DFT results

* RbMnRuAs₂ (#119): DFT (r2SCAN) per-atom electron population of the occupied Rb(4p) states 6.0, occupied Rb 4p band centre relative to EF -12.21 eV, per-atom electron population of the occupied Mn(3d) states 5.7, occupied Mn 3d band centre relative to EF -2.90 eV, per-atom electron population of the occupied Ru(4d) states 7.4, occupied Ru 4d band centre relative to EF -2.69 eV
* KEu(SO₄)₂ (#2): DFT (r2SCAN) per-atom electron population of the occupied S(3p) states 1.2, mean energy of the filled sulfur 3p states measured from the valence band edge -6.13 eV, per-atom electron population of the occupied O(2p) states 4.8, mean energy of the filled oxygen 2p states measured from the valence band edge -2.79 eV
* EuNi2 (Fd-3m): DFT (r2SCAN) per-atom electron population of the occupied Eu(5d) states 2.1, occupied Eu 5d band centre relative to EF -2.65 eV, per-atom electron population of the occupied Eu(4f) states 6.8, occupied Eu 4f band centre relative to EF -0.39 eV, per-atom electron population of the occupied Ni(3d) states 8.8, occupied Ni 3d band centre relative to EF -1.81 eV
* ZnIrTeO₆ (#163): DFT (r2SCAN) per-atom electron population of the occupied Te(5p) states 1.3, mean energy of the filled tellurium 5p states measured from the valence band edge -7.02 eV, per-atom electron population of the occupied O(2p) states 5.0, mean energy of the filled oxygen 2p states measured from the valence band edge -4.40 eV
* Ba₆Sr₂Cu₇CoO₂₄ (#25): DFT (r2SCAN) per-atom electron population of the occupied Ba(5p) states 5.9, occupied Ba 5p band centre relative to EF -9.79 eV, per-atom electron population of the occupied Cu(3d) states 9.0, occupied Cu 3d band centre relative to EF -3.25 eV, per-atom electron population of the occupied Co(3d) states 6.8, occupied Co 3d band centre relative to EF -4.54 eV
* Zr6CoGa2 (P-62m): DFT (r2SCAN) per-atom electron population of the occupied Ga(4p) states 2.4, occupied Ga 4p band centre relative to EF -2.01 eV
* BiSbTeO6 (P-31c): DFT (r2SCAN) per-atom electron population of the occupied O(2p) states 5.0, mean energy of the filled oxygen 2p states measured from the valence band edge -4.05 eV
* SrZn₂Cl₆ (#15): r2SCAN+rVV10 per-atom electron population of the occupied Zn(3d) states 10, mean energy of the filled zinc 3d states measured from the valence band edge -5.15 eV, per-atom electron population of the occupied Cl(3p) states 5.7, mean energy of the filled chlorine 3p states measured from the valence band edge -1.62 eV
* Zn₂In₂O₅ (#160): DFT (r2SCAN) per-atom electron population of the occupied O(2p) states 5.1, mean energy of the filled oxygen 2p states measured from the valence band edge -2.29 eV
* TlGaSiO₄ (#173): DFT (r2SCAN) per-atom electron population of the occupied Tl(6s) states 1.9, mean energy of the filled thallium 6s states measured from the valence band edge -2.18 eV, per-atom electron population of the occupied Tl(6p) states 0.4, mean energy of the filled thallium 6p states measured from the valence band edge -2.22 eV, per-atom electron population of the occupied Ga(4s) states 0.4, mean energy of the filled gallium 4s states measured from the valence band edge -6.67 eV
* C₇H₈MnO₇ (#154): r2SCAN+rVV10 per-atom electron population of the occupied Mn(3d) states 5.2, mean energy of the filled manganese 3d states measured from the valence band edge -1.83 eV, per-atom electron population of the occupied H(1s) states 0.4, mean energy of the filled hydrogen 1s states measured from the valence band edge -8.34 eV, per-atom electron population of the occupied C(2p) states 2.3, mean energy of the filled carbon 2p states measured from the valence band edge -6.07 eV
* C₃H₅N₅ (#14): r2SCAN+rVV10 per-atom electron population of the occupied C(2p) states 2.6, mean energy of the filled carbon 2p states measured from the valence band edge -5.83 eV, per-atom electron population of the occupied H(1s) states 0.7, mean energy of the filled hydrogen 1s states measured from the valence band edge -6.20 eV, per-atom electron population of the occupied N(2p) states 3.3, mean energy of the filled nitrogen 2p states measured from the valence band edge -4.80 eV
* RbK6NaO (P1): DFT (r2SCAN) per-atom electron population of the occupied Rb(4p) states 6.0, occupied Rb 4p band centre relative to EF -13.59 eV, per-atom electron population of the occupied K(3p) states 5.9, occupied K 3p band centre relative to EF -15.84 eV, per-atom electron population of the occupied O(2p) states 5.4, occupied O 2p band centre relative to EF -2.17 eV
* Zr₂ZnC (#166): DFT (r2SCAN) per-atom electron population of the occupied Zr(4d) states 3.1, occupied Zr 4d band centre relative to EF -2.32 eV, per-atom electron population of the occupied Zn(3d) states 9.9, occupied Zn 3d band centre relative to EF -7.15 eV, per-atom electron population of the occupied C(2p) states 3.3, occupied C 2p band centre relative to EF -3.14 eV
* TiP3O9 (Cc): r2SCAN+U per-atom electron population of the occupied Ti(3d) states 2.0, mean energy of the filled titanium 3d states measured from the valence band edge -3.39 eV, per-atom electron population of the occupied P(3p) states 0.9, mean energy of the filled phosphorus 3p states measured from the valence band edge -7.72 eV, per-atom electron population of the occupied O(2p) states 4.8, mean energy of the filled oxygen 2p states measured from the valence band edge -5.49 eV
* ordered YGa₂.₅Al₀.₅ (#139): DFT (r2SCAN) per-atom electron population of the occupied Al(3p) states 1.9, occupied Al 3p band centre relative to EF -3.38 eV
* Ca₃Ga₄Ge₄ (#12): DFT (r2SCAN) per-atom electron population of the occupied Ge(4p) states 3.1, occupied Ge 4p band centre relative to EF -3.37 eV
* KNaGeO₃ (#33): DFT (r2SCAN) per-atom electron population of the occupied K(3p) states 6.0, mean energy of the filled potassium 3p states measured from the valence band edge -11.81 eV, per-atom electron population of the occupied Ge(4s) states 0.6, mean energy of the filled germanium 4s states measured from the valence band edge -6.58 eV, per-atom electron population of the occupied Ge(4p) states 1.0, mean energy of the filled germanium 4p states measured from the valence band edge -3.44 eV
* Ti₂NiZn₃ (#191): DFT (r2SCAN) per-atom electron population of the occupied Ti(3d) states 3.2, occupied Ti 3d band centre relative to EF -1.65 eV, per-atom electron population of the occupied Ni(3d) states 8.9, occupied Ni 3d band centre relative to EF -1.95 eV, per-atom electron population of the occupied Zn(3d) states 9.9, occupied Zn 3d band centre relative to EF -7.46 eV
* LaMgIr (#189): DFT (r2SCAN) per-atom electron population of the occupied La(5d) states 2.4, occupied La 5d band centre relative to EF -2.51 eV, per-atom electron population of the occupied La(4f) states 0.2, occupied La 4f band centre relative to EF -1.89 eV, per-atom electron population of the occupied Ir(5d) states 8.3, occupied Ir 5d band centre relative to EF -2.27 eV
* LaNiSn (#189): DFT (r2SCAN) per-atom electron population of the occupied La(5d) states 2.3, occupied La 5d band centre relative to EF -2.45 eV, per-atom electron population of the occupied La(4f) states 0.2, occupied La 4f band centre relative to EF -1.64 eV, per-atom electron population of the occupied Ni(3d) states 8.9, occupied Ni 3d band centre relative to EF -1.89 eV
* La₆RuRh₂Pt (#146): DFT (r2SCAN) per-atom electron population of the occupied Rh(4d) states 8.4, occupied Rh 4d band centre relative to EF -2.55 eV, per-atom electron population of the occupied Pt(5d) states 8.9, occupied Pt 5d band centre relative to EF -3.75 eV
* Fr₂VSe₃ (#63): r2SCAN+rVV10 per-atom electron population of the occupied V(3d) states 3.7, mean energy of the filled vanadium 3d states measured from the valence band edge -1.76 eV, per-atom electron population of the occupied Se(4p) states 4.8, mean energy of the filled selenium 4p states measured from the valence band edge -2.07 eV
* Pd₂Ag₂Al (#139): DFT (r2SCAN) per-atom electron population of the occupied Pd(4d) states 9.4, occupied Pd 4d band centre relative to EF -3.46 eV, per-atom electron population of the occupied Ag(4d) states 9.9, occupied Ag 4d band centre relative to EF -4.66 eV, per-atom electron population of the occupied Al(3p) states 2.2, occupied Al 3p band centre relative to EF -4.33 eV